Computed values

formula  symmetry  case  functional  remark  result
ZnPb3S2Se2  P3m1  -  PBEsol  -  average electron effective mass 0.48 m₀
WMoCo5Ir  Amm2  -  r2SCAN  -  atomic volume 12.1 Å³ per atom
Ba2CdGeO5  Pmm2  at 3 GPa  PBE  -  atomic volume 16.7 Å³ per atom
PbTi2SnS6  P4/mmm  -  PBE  -  formation energy -0.71 eV per atom
Zn5Fe8B4  Cmmm  -  PBE  -  atomic volume 10.4 Å³ per atom
SnIn3Au2  R3m  -  rSCAN  -  mean density of states in a window of roughly ±0.2 eV centred on EF 0.341 states/eV per atom
GeC  P63/mmc  under 0.5 GPa pressure  LDA  -  atomic volume 15.3 Å³ per atom
Pb2RuZrO6  I4/m  -  PBEsol  -  mean density of states in a window of roughly ±0.2 eV centred on EF 0.296 states/eV per atom; spin polarisation near the Fermi level -83.04 %; maximum local spin moment 1.354 μ_B
ZrTi3Si2Ge2  Pm  +0.8% biaxial strain in the (010) plane  MACE-MPA-0 (machine-learned potential)  -  atomic volume 16.3 Å³ per atom
Mg2GeHfO6  R3  -  r2SCAN  -  formation energy -2.85 eV per atom
Al4GaP4As  R3m  -  r2SCAN+D4  -  average electron effective mass 0.33 m₀
NiPd3Pt4Si8  Pm  +1% isotropic strain within the (001) plane  r2SCAN  -  computed band gap 0.00 eV
Pb3S2Se  P-3m1  -  r2SCAN  -  atomic volume 27.6 Å³ per atom
WMoO5  I4mm  under 15 GPa pressure  rev-vdW-DF2  doubtful: it relaxed to a cell whose proportions differ from the given one's by over 8%  atomic volume 14.2 Å³ per atom
InBi3SeTe5  Cm  -  PET-OMAD-S (machine-learned potential)  without LO-TO splitting  highest Γ-point phonon frequency 148 cm⁻¹
Al2PSb  R3m  -0.8% biaxial strain in the (0001) plane  HSE06  -  computed band gap 1.07 eV